DFT results

At the HSE level, O-vacancy defect near the interface of an amorphous ZrO<sub>2</sub> film on amorphous Al<sub>2</sub>O<sub>3</sub> (a-Al<sub>2</sub>O<sub>3</sub> side, 1.9 Å from interface 1, site with 3 Al nearest neighbors) (remark: one site in one model; the glass itself may hold the carrier; includes a wider rearrangement of the stack; not converged with the cell's size; a lower structure may be missing; this method missed its lab check) shows a transition level above valence band of amorphous ZrO2 (+2/0) of 4.50 eV, a transition level below conduction band of amorphous ZrO2 (+2/0) of 0.57 eV, a transition level above valence band of amorphous Al2O3 (+2/0) of 4.48 eV and a transition level below conduction band of amorphous Al2O3 (+2/0) of 0.96 eV.